Computed values

Crystal  Space group  System  Functional  Remark  Highest zone-center phonon frequency [cm-1]
TiGe3C4  P3m1  -  GFN1-xTB (tight binding)  without LO-TO splitting  743
TiP  Fm-3m  -  HISS  without LO-TO splitting  362
Ir5LiAl4  P4/mmm, tetragonal  -  PET-MAD-S 1.6 (machine-learned potential)  without LO-TO splitting  525
Cd2Zn2SSe3  Amm2, orthorhombic  -  PET-MAD-S 1.6 (machine-learned potential)  without LO-TO splitting  269
Hg4CdSe2Te3  Imm2, orthorhombic  using the Hg4ZnSe2Te3 cell parameters  PET-OMat-S (machine-learned potential)  without LO-TO splitting  170
LaScGe2O7  C2, monoclinic  -  PBEsol  without LO-TO splitting  815
gallium orthoarsenate  Cmmm, orthorhombic  -  r2SCAN  without LO-TO splitting  832
CuAl4GaO8  R3m  -  r2SCAN  without LO-TO splitting  801
Ni2PtAg3Bi6  R-3  -  PET-OMAD-S (machine-learned potential)  without LO-TO splitting  170
La6InAgZn4  I4/mmm, tetragonal  ε = +2.4% along [001], all other strain components zero  PBEsol  without LO-TO splitting  131
MgHfNi2  Fm-3m  -  HSE06  without LO-TO splitting  296
AgZn2InO4  I-42m  -  LDA  without LO-TO splitting  575